First-principles data

According to r²SCAN, RuSi [P21/c] (on the lattice of FeSi) has an average DOS within approximately ±0.2 eV of the Fermi level of 0.384 states/eV per atom. At the TASK level, AlCr<sub>2</sub>LuO<sub>6</sub> [#146] shows a largest on-site spin moment of 3.075 μB. According to BEEF-vdW, AgCo4 [I4/m] (on the lattice of RhCo4) has a magnetization M of 1.29 Bohr magnetons per atom. According to evGW0@PBEsol, Hg<sub>5</sub>Cd<sub>3</sub>O<sub>8</sub> [#1] has a calculated bandgap energy of 1.39 eV.